Simulation summary

We ran r2SCAN meta-GGA on VO2 (space group I4/mmm) and found that its near-Fermi-level density of states (DOS, window half-width ≈ 0.4 eV) is 0.317 states/eV per atom, its spin polarization near EF is 97.72 % and its maximum atom-resolved spin moment is 1.048 μB.
When Ru7Co (space group Amm2) (uniaxially strained by +0.5% along [001]) is calculated with GFN1-xTB (tight binding), the V/N is 14 Å³/atom.